First-principles data

Q: What does r2SCAN meta-GGA give for Al<sub>6</sub>Co<sub>3</sub>PtRu<sub>2</sub> (space group P4/mmm, No. 123)?
A: The total magnetic moment per atom is 0.06 μB per atom.

Task: estimate the r2SCAN meta-GGA result for Cu10AlCo (space group P-62m).
Answer: total magnetic moment per atom 0.17 μB per atom

Q: What does HISS give for IrCo5Ag2 (space group Amm2)?
A: The total magnetic moment per atom is 1.34 μB per atom.

Q: What does HSE06+D3(BJ) give for HfZrV2Se8 (space group P2/m) (at 1 GPa)?
A: The total magnetic moment per atom is 0.17 μB per atom.